Computed values

h-BN (P63/mmc), Rh on B's site by r2SCAN+rVV10 => nearest-neighbour Rh–N distance, charge state -1 1.97 Å, distance of the Rh atom from the lattice site, charge -1 1.33 Å, nearest-neighbour Rh–N distance, charge state -3 2.09 Å, distance of the Rh atom from the lattice site, charge -3 1.03 Å